With DFT-LDA, we obtain for tetragonal ZrIr₂Co (space group P4/mmm) a mean Fermi velocity of 3.751 10⁵ m/s.

Calculations on hexagonal tungsten carbide (space group P6₃/mmc) with SCAN (remark: doubtful) yield a mean Fermi velocity of 3.734 10⁵ m/s.

With BLYP, we obtain for monoclinic AuAg (space group P2₁/m) (on the lattice of AuIn) (remark: doubtful) a mean Fermi velocity of 10.53 10⁵ m/s.

With v2-sregTM, we obtain for tetragonal FePtNi₂ (space group P4/mmm) (remark: doubtful) a mean Fermi velocity of 3.248 10⁵ m/s.

Calculations on tetragonal FeAu (space group P4/mmm) with rSCAN (remark: doubtful) yield a mean Fermi velocity of 5.136 10⁵ m/s.

With SCAN, we obtain for cubic lutetium bismuthide (space group Pm3̄m) (remark: doubtful) a mean Fermi velocity of 5.088 10⁵ m/s.

With GGA-PBEsol, we obtain for cubic ruthenium monosilicide (space group Fm3̄m) (remark: doubtful) a mean Fermi velocity of 3.587 10⁵ m/s.

Calculations on tetragonal TiMoRu₂ (space group P4/mmm) (-1.6% biaxial strain in the (100) plane) with TPSS yield a mean Fermi velocity of 4.191 10⁵ m/s.

Calculations on cubic niobium nitride (space group Fm3̄m) with LDA (VWN) yield a mean Fermi velocity of 8.736 10⁵ m/s.

Calculations on IrS2 (space group R-3m) with r2SCAN+D3(BJ) yield a mean Fermi velocity of 2.899 10⁵ m/s.

Calculations on L12 TiRh₃ with GGA-PBEsol yield a mean Fermi velocity of 4.046 10⁵ m/s.

Calculations on B2 MnPd (space group Pm3̄m) (-3% biaxial strain in the (111) plane, other dimensions held) with r²SCAN (remark: not the ground state; doubtful) yield a mean Fermi velocity of 5.672 10⁵ m/s.

Calculations on trigonal MgSe₂ (space group P3̄m1) with DFT-LDA yield a mean Fermi velocity of 4.117 10⁵ m/s and an energy relative to the Pa-3 structure of 406.1 meV/atom.

Calculations on tetragonal NbPt₃ (space group I4/mmm) (+2.4% biaxial strain in the (001) plane) with HSE yield a mean Fermi velocity of 6.616 10⁵ m/s.

Calculations on L12 VPd₃ (+4.5% uniaxial strain along [001], other dimensions held) with GGA-PBEsol (remark: doubtful) yield a mean Fermi velocity of 2.079 10⁵ m/s.

Calculations on orthorhombic PtPdAgIn (space group Pmmm) with optPBE-vdW (remark: doubtful) yield a mean Fermi velocity of 5.481 10⁵ m/s.